Calculated properties

Crystal; Space group; System; Theory; Remark; Mean Fermi velocity [10⁵ m/s]
α-Ta2C; P-3m1; -2.4% biaxial strain in the (0001) plane; LDA; doubtful; 3.474